With transition-state theory on r2SCAN+rVV10, we obtain for the reaction CHO2* → H* + CO2 at a full inhibitor layer of HCOOH (bound by HCOOH → CHO2* + ½ H2; 7.2 per nm²) on bare Mo(110) (1.54 nm² cell) (remark: this method missed its lab check on layers' densities and losses; a higher saddle may lie on the way) a forward activation energy from the Arrhenius equation at 250 °C of 1.43 eV, a log10 of the forward Arrhenius prefactor in s⁻¹ at 250 °C of 13.7, a log10 of the forward rate constant in s⁻¹ at 250 °C of 0.0 and a lg(k_rev/s⁻¹), T = 250 °C of 5.2.
With transition-state theory on rev-vdW-DF2//r2SCAN+rVV10, we obtain for the reaction C2H7ClNSi* + H* → C2H8ClNSi at a full inhibitor layer of dichlorodimethylsilane (bound by SiMe2Cl2 + H* → SiC2H6Cl* + HCl; 2.6 per nm²) on non-crystalline Si₃N₄ with 4.3 surface NH₂ and 4.3 surface NH per square nanometer (surface cell area 1.16 nm²) (remark: r2SCAN+rVV10 missed its lab check on layers' densities and losses; its edge-sharing tetrahedra may be unusually reactive; one patch of a glass that a learned potential made; the products lie above the transition state; the slab has a lower form) a forward activation energy from the Arrhenius equation at 250 °C of 2.16 eV and a log10 of the forward rate constant in s⁻¹ at 250 °C of -7.7.
Calculations on the reaction C4H11OSi* + H* → C4H12OSi at a full inhibitor layer of butylsilane (bound by SiH3(nBu) + H* → SiC4H11* + H2; 2.7 per nm²) on amorphous Al2O3 with 7.2 OH per nm² (1.11 nm² cell) with transition-state theory on rev-vdW-DF2//r2SCAN+rVV10 (remark: r2SCAN+rVV10 missed its lab check on layers' densities and losses; one patch of a glass that a learned potential made; the reference surface relaxed to a lower form; the slab has a lower form) yield a forward activation energy from the Arrhenius equation at 250 °C of 0.30 eV, a log10 of the forward rate constant in s⁻¹ at 250 °C of 10.1, a lg(k_rev/s⁻¹), T = 250 °C of 12.5, an EA (Arrhenius) for volatile product desorption at 250 °C of 1.13 eV and a log10 of the rate coefficient for desorption of the gaseous product in s⁻¹ at 250 °C of 7.9.
Calculations on the reaction C7H18NO2Si* + H* → C3H9N + C4H10O2Si* at a full inhibitor layer of (3-aminopropyl)triethoxysilane (bound by APTES + H* → SiC7H18NO2* + C2H6O; 1.4 per nm²) on amorphous SiO₂ with 4.1×10¹⁴ OH/cm² (surface cell area 1.45 nm²) with transition-state theory on ωB97M-V//r2SCAN+rVV10 (remark: r2SCAN+rVV10 missed its lab check on layers' densities and losses; a higher saddle may lie on the way; one patch of a glass that a learned potential made; the saddle covers only part of the step; the slab has a lower form) yield a forward activation energy from the Arrhenius equation at 250 °C of 2.62 eV, a log10 of the forward rate constant in s⁻¹ at 250 °C of -11.2 and a lg(k_rev/s⁻¹), T = 250 °C of -7.1.